Simulation summary

Q: What does r²SCAN on HSE06 geometries give for a nearest-neighbor Mg_{Ti}–V_{O} pair in antiferrodistortive SrTiO3 (charge +1, spin 1/2, on the O site with 4 Sr and 2 Ti at a mean 2.49 Å, about C1 symmetry, nucleus: Sr with 12 O at 2.63 to 2.93 Å, 2.89 Å from the atom with the most spin) (remark: this charge is never the stable one; some of the distortion may be the host's own; the isotropic part lacks core polarization)?
A: The strontium-87 Fermi-contact hyperfine coupling is 3.55 MHz and the axial part (A∥ − A_iso)/2 of the ⁸⁷Sr hyperfine interaction is 0.18 MHz.